First-principles data

formula, symmetry, case, theory, remark, result
"Ge(100)-(2×1), with one Br on each dimer atom", -, "etch step (*Ge)2GeBr2 + H2O(g) → (*Ge)GeBr2(OH) + *GeH (H2O breaking the Ge-Ge back bond; once the site has reacted with 1 Br2), 1.28 nm² cell", r2SCAN+rVV10, this method missed its lab check on barriers; a higher saddle may lie on the way; includes the strain of a crowded layer; one ligand starts as a bridge to another atom; other bonds change too; the saddle covers only a later part of the step; the saddle covers only part of the step, energy barrier for the reverse reaction 0.71 eV
near-interfacial V_Ge center in a GeO2-on-Ge(001) stack, -, "0.9 Å into the Ge from interface 1, at a site bonded to 2 Ge + 2 O, Fermi level at the VBM of Ge, against Ge", r2SCAN, one site in one model; the defect moves or rebonds away from this site; includes a wider rearrangement of the stack; not converged with the cell's size; not checked against measurements, formation energy for a defect charge of 0 1.25 eV
reaction NiCl2* → NiCl* + Cl* on Si-terminated NiSi2(111) precovered with 8.7 Cl per nm², -, 1.15 nm² surface supercell, optB88-vdW//rev-vdW-DF2, the same calculation in rev-vdW-DF2 missed its lab check on clean surfaces' barriers; the saddle has no imaginary mode on a rigid slab; the surface itself rearranges; any barrier to entering the layer is left out, "transition-state level on the energy profile, with the gas-phase reactant as zero -0.27 eV"
hexagonal La2O3, P-3m1, "Hf on La's site next to a vacancy of O, charge -2, spin 3/2, on the O site with 4 La at a mean 2.39 Å, about C3v symmetry, nucleus: Hf with 3 O at 2.02 Å, part of the defect, 3.41 Å from the atom with the most spin", HSE06, hardly checked against measurements for such a metal; the ground state is unsure; the isotropic part lacks core polarization, ¹⁷⁷Hf HFC principal value Aii (lowest in magnitude) -83.0 MHz; ¹⁷⁷Hf HFC principal value Aii (second largest in magnitude) -87.8 MHz; ¹⁷⁷Hf principal hyperfine coupling constant (largest in magnitude) -87.8 MHz
PtSi, Pnma, "(001) surface, MnP-type structure, axes b < a < c, 17.9 Å slab, relaxed in the 1×1 cell, cut between atomic planes 0.98 Å apart, with Si outermost on both sides, for the Si atom 1.90 Å below the outermost atom", r2SCAN, "in r2SCAN the structure is unstable, or nearly so, even before it's strained", outward displacement from the ideal bulk position 0.12 Å; in-plane displacement from the bulk position 0.13 Å; QTAIM atomic charge 1.34 e; nearest Si–Pt separation 2.356 Å
4H-CSi, -, "nearest-neighbor Sc_Si–B_C pair, 4H host, C-sublattice h site and Si-sublattice k site, -1 charge state, spin-1/2, near-Cs symmetry", DD-PBE0 on HSE06 geometries, -, total net spin on boron atoms 0.54 electrons; total net spin on carbon atoms 0.18 electrons; total net spin on scandium atoms 0.20 electrons; total net spin on silicon atoms 0.09 electrons
solid Ir(C12H15Si)(cod) (C12H15Si has SMILES C[Si](C)(C)[c-]1ccc2ccccc21), -, "molecular crystal, space group Pbca, 8 formula units per primitive cell, hypothetical packing copied from the Co analogue", PBE0-D4//rev-vdW-DF2, the same calculation in rev-vdW-DF2 missed its lab check on differences between like compounds, electronic energy change on sublimation (no vibrational terms) 116.5 kJ/mol; estimated sublimation enthalpy ΔH_sub at 298 K (static ΔE_sub − 2RT) 111.5 kJ/mol; D4 dispersion contribution to the static sublimation energy 137.2 kJ/mol
α-cristobalite SiO2(101) surface with 4.9 single silanol groups per nm², -, "band of the Si-O stretch of OH bonded to Si (mixed with the motion of the slab's own bonds; 5 modes per cell) at the reacting site after the step O-SiMe3* + Si2Cl6 → O-Si(SiCl3)Cl2* + SiMe3Cl (earlier: SiMe3(NMe2) binds at O-H and loses NMe2 as HNMe2; SiCl3 = trichlorosilyl), 1.6 nm² supercell", rev-vdW-DF2, the product may have lower forms, mean bond length ⟨r⟩ of the stretching bonds 1.636 Å
C, Fd-3m, "30° Shockley partial dislocation with an N interstitial, Burgers vector 1/6⟨112⟩, line along ⟨110⟩, glide plane (111), core structure: glide set, with its core atoms paired along the line, one defect per 10.1 Å of line", dielectric-dependent r2SCAN hybrid on r2SCAN geometries, the same calculation in r2SCAN missed its lab check in Si, binding energy to the dislocation in charge state 0 (positive = attractive) 4.43 eV
6-layer stack of BN in Ab Bc Ca Ab Bc Ab stacking, -, "stacking notation starts at the bottom, capitals mark anions", rev-vdW-DF2, not checked against measurements, calculated energy gap 3.83 eV
RhF3* → RhF2* + F* on Cl-precovered Al/Rh-terminated RhAl(110) (3.0 Cl/nm²), -, 1.01 nm² surface supercell, harmonic transition-state theory on RPBE//rev-vdW-DF2, the saddle has no imaginary mode on a rigid slab; the saddle is mainly another motion than the bond's breaking; further bonds break past the saddle, "log10 of the forward rate coefficient in s⁻¹ at 200 °C 11.5; log10 of the forward rate coefficient in s⁻¹ at 300 °C 12.0; log10 of the forward rate coefficient in s⁻¹ at 400 °C 12.3; log10 of the reverse rate constant in s⁻¹ at 300 °C, per site at unit coverages 7.1"
rutile TiO2 with 2 Ga for Ti and 1 O vacancy in 8 formula units, -, "lowest arrangement found, (101) film clamped to the lattice of SnO2, space group P1", r2SCAN+rVV10, not checked against measurements; for one orientation of the dopants; the film keeps a shear from its dopants' order, "film in-plane strain set through the basal cell parameter (positive in tension) 3.64 %; c-parameter misfit strain imposed on the film plane (+ tensile, − compressive) 7.64 %"
bare molybdenum (110) substrate, -, "band of the symmetric C-H stretch of CH3 bonded to C (one mode per cell) at the reacting site after the step Pt(MeCp)Me3 → Pt(MeCp)Me2* + Me*, 1.1 nm² supercell", PBEsol, "not checked against measurements; other bonds also changed, which the equation doesn't show; the product may have lower forms", infrared band strength per cell for out-of-plane polarisation 18 km/mol
neutral Si–Ge bond hydrolysis in Si(GeH3)(OH)2–GeH3 (SiGe cluster model) in water, -, "no additional explicit H2O molecules, 1 mol/L etchant, direct route without an adduct", r2SCAN-D4/SMD//B3LYP-D4, this method missed its lab check, "Gibbs free energy of association of the separated reactants into the reactant complex at 25 °C 2.6 kJ/mol; Gibbs free energy of the transition state (Si–O formation, Si–Ge cleavage and H transfer) relative to the separated reactants at 25 °C 123.1 kJ/mol; ΔG(separated reactants → product complex) at 25 °C -85.9 kJ/mol"
a-Al2O3 functionalized with OH at 7.2 groups/nm², -, "N atom (in C11H24N3Zr; bonded to H, 2 C and Zr; donating an H bond to O) of reacted ZrCp(NMe2)3 (turned into C11H24N3Zr (with H from the slab, on O)), adsorption density 0.45 nm⁻²", PBEsol ΔSCF on r2SCAN+rVV10 geometries, "its lab check passed, but had no case like this; one small patch, and a learned potential made the glass; the surface is metastable, as it has a lower form; other products may be lower", "EB(N 1s) (adsorbate-free surface E_vac = 0, calibrated to one experimental line) 404.80 eV"
titanium substituting for copper at the coincidence interface of Al-terminated θ-phase CuAl2(001) with TiN(001), -, "one solute per 0.72 nm² of interface, lattice-matched at 1:4 surface cells with a 0° twist, mismatch strain of 0.3% and 0.3% taken up by TiN", RPBE, "the same calculation in r2SCAN missed its lab check; an idealized interface, with no sites tried inside the TiN; may depend strongly on the coverage", "ΔW_sep per solute atom (Rice-Wang), solute on the TiN fracture surface, negative for embrittlement 2.64 eV"
Ag, Fm-3m, "freestanding 1.19-nm-thick (111)-oriented thin film, 5-atomic-layer slab, ordered H adsorption on the top side at a coverage of 6.9 × 10¹⁴ atoms/cm²", RPBE on rescaled r2SCAN geometries, this method missed its lab check on elements' work functions, "electron work function W, mean of the top and bottom sides 4.33 eV"
Mo(110)/wz-Ga0.67Sc0.33N(0001)/Mo(110) heterostructure under short-circuit conditions, -, "8 cation planes thick, ordered alloy with zigzag chains of the rarer cation, bcc Mo strained to fit the film, single domain, planes counted from the interface that the polarization points away from", r2SCAN+rVV10, not checked against measurements; the electrode is strained by up to 5.2%; an interface reacted, DOS(EF) of cation plane 1 0.074 per eV per cation; DOS(EF) of cation plane 2 0.0072 per eV per cation; DOS(EF) of cation plane 3 0.00090 per eV per cation; DOS(EF) of cation plane 4 0.00018 per eV per cation; DOS(EF) of cation plane 5 0.00047 per eV per cation; DOS(EF) of cation plane 6 0.0037 per eV per cation
the gas-phase protolysis RuF5 + HI → RuF4I + HF, -, -, PW6B95-D3(BJ)//ωB97X-D3(BJ), the same calculation in ωB97M-V missed its lab check on transition metals' reaction enthalpies, enthalpy change of the reaction at 298 K -124.4 kJ/mol
SH-treated Ga dangling bond (N3 back-bonded) near the Si3N4/GaN interface on the polar faces, -, "at a depth of 0.6 Å in GaN, measured from interface 1 between its Ga face (0001) and Si3N4", r2SCAN, one site in one model; shallow levels aren't counted; a lower structure may be missing; the passivant also bonds to other atoms; a nearby site is lower; a lower state of another sort isn't counted; the defect moves or rebonds away from this site; the carrier is trapped on other atoms nearby; its depth differs with its charge, thermodynamically stable charge state for EF at the GaN valence band maximum 1 e; charge state with the lowest formation energy for EF at the CBM of GaN 0.00 e
interstitial F atom just below the stepped (211) surface of rhodium, -, "F areal density 1.4 nm⁻², energetically preferred site in the top 2.15 Å of the solid", rev-vdW-DF2, a host atom moved far off its site, height of the fluorine atom over the uppermost atoms of the pristine surface -1.98 Å; F–Rh NN distance 2.05 Å; F Bader charge -0.64 e
V_O–N complex near the a-ZrO2/a-SiO2 interface, -, "0.3 Å deep in a-ZrO2, measured from interface 1", TASK, one site in one model; the glass itself may hold the carrier; the passivant doesn't stay bonded at the defect; the defect moves or rebonds away from this site; includes a wider rearrangement of the stack; an unsure charge correction; the same calculation in HSE06 missed its lab check, defect level (+5/+3) above EV of a-ZrO2 0.27 eV
"Ru(0001), with a quarter layer of O in hcp hollows (2×2)", -, "Cl atom (bonded to 3 Ru of the surface; one of 2 alike) of reacted WCl6 (split into Cl4W (on O and Ru) and 2 × Cl (on Ru)), coverage 0.99 per nm²", RPBE ΔSCF on r2SCAN+rVV10 geometries, not checked against measurements; other products may be lower, "BE(Cl 2p3/2) + Φ(adsorbate-free surface) − BE(Cl 2p3/2, Cl bonded to W in WCl6 gas) -2.11 eV"
amorphous In-Ga-Zn-O (In:Ga:Zn = 1:2:1), -, "Ga atom (bonded to 6 O at 1.90 to 2.29 Å), no defects, quench #8", HSE06 on r2SCAN geometries, such values missed their lab check; a learned potential made the glass, ⁷¹Ga C_Q 22.6 MHz
MgSe8Zn7, F-43m, "Si_Zn center, ordered alloy, 24g Wyckoff site, 4-fold Se coordination, average bond length 2.46 Å", r2SCAN, this charge state isn't settled, "nearest-neighbor Si-Se distance (charge state +2) 2.31 Å; Si off-site displacement, q = +2 0.00 Å; nearest-neighbor Si-Se distance (charge state +1) 2.45 Å; Si off-site displacement, q = +1 0.07 Å; nearest-neighbor Si-Se distance (charge state 0) 2.44 Å; Si off-site displacement, q = 0 1.52 Å"
HfO4Zr, Pc, "nearest-neighbor v_O–Sc_Hf pair, polar orthorhombic phase, Hf and Zr in alternate (001) planes, charge +2, spin 1/2, on the O site with 2 Hf and 1 Zr at a mean 2.11 Å, about C1 symmetry, nucleus: Hf with 7 O at 2.06 to 2.26 Å, 3.16 Å from the atom with the most spin", r2SCAN on HSE06 geometries, the isotropic part lacks core polarization, isotropic hyperfine coupling constant of ¹⁷⁷Hf -1.67 MHz; ¹⁷⁷Hf anisotropic hyperfine parameter b (A∥ = a + 2b) 0.35 MHz
polar orthorhombic (Pca21) HfO2 with Sc on 6.25% of the cation sites and P on 6.25% of the cation sites, -, "stress-free, one quasi-random Hf28Sc2P2O64 cell", HSE06 on r2SCAN+rVV10 geometries, not checked against measurements, calculated energy gap (counting any defect levels) 5.93 eV
atomic Mo adsorbed on Si-terminated Mo3Si(110) precovered with 5.9 F per nm², -, 1.35 nm² cell, rev-vdW-DF2, -, q_ads (Bader) 0.74 e; adsorption-induced work function change -0.67 eV; maximum harmonic vibrational wavenumber of the adsorbate 229 1/cm
O vacancy near the interface of SiO2 on the (0001) and (000-1) faces of 4H-SiC, -, "5.6 Å into the amorphous SiO2 from interface 2, the C face, (000-1), of 4H-SiC against SiO2, total charge 0, reaction: Si-Si + H2O → Si-OH + H-Si", RPBE + transition-state theory with a kT/h prefactor, one path at one site in one model; an end point may not be fully relaxed; not checked against measurements, "log10(k_forward [s⁻¹]), ZPE included, at 125 °C -13.5; log10(k_forward [s⁻¹]), ZPE included, at 400 °C -2.5; decadic logarithm of the ZPVE-corrected rate constant of the reverse reaction in s⁻¹ at 125 °C -24.4; decadic logarithm of the ZPVE-corrected rate constant of the reverse reaction in s⁻¹ at 400 °C -8.9"
the Si adatom on Pd-terminated Fe2P-type Pd2Si(11-20), -, "ideal cut, lowest-energy termination", r2SCAN + transition-state theory with r2SCAN vibrations, "this method missed its lab check on pure metals' adatoms; the vibrations may not be converged with the k-points; a lower path may exist; no saddle was resolved above the path's highest minimum; the saddle point is unconfirmed; this ideal face wouldn't be stable in equilibrium; the crystal distorts easily, so it may depend on the cell; may be far off, as the crystal is nearly unstable", "log10 of the defect diffusivity perpendicular to [001] in cm²/s at 300 °C -10.4; base-10 logarithm of the surface mass-transport coefficient δD in cm³ s⁻¹ across [001] at 100 °C, stoichiometric material -32.4; base-10 logarithm of the surface mass-transport coefficient δD in cm³ s⁻¹ across [001] at 300 °C, stoichiometric material -26.6; base-10 logarithm of the surface mass-transport coefficient δD in cm³ s⁻¹ across [001] at 400 °C, stoichiometric material -25.1"
SiHCl3* → SiHCl2* + Cl* on the Si-terminated C54 TiSi2(111) surface with 10.3 Cl/nm² preadsorbed, -, 1.36 nm² surface supercell, RPBE//rev-vdW-DF2, "the layer has a lower arrangement that the search missed; the surface itself rearranges; counts from the reactant's rearranged layer; the top may be too high, as its layer is in a higher form than the reactant's; may include a further rebuilding of the surface", "transition-state level on the energy profile, with the gas-phase reactant as zero 3.51 eV"
rutile GeO2, -, "Ni_Ge center, charge -1, spin 1/2, about D2h symmetry, nucleus: O with 2 Ge at 1.85 to 1.88 Å and 1 Ni at 1.88 Å, 1.88 Å from the atom with the most spin, mean of 4 alike", r2SCAN on HSE06 geometries, in a test radical the isotropic part was over 25% off the all-electron value, ¹⁷O hyperfine coupling (Axx + Ayy + Azz)/3 -13.6 MHz; ¹⁷O dipolar hyperfine coupling T (A∥ = a_iso + 2T) 1.06 MHz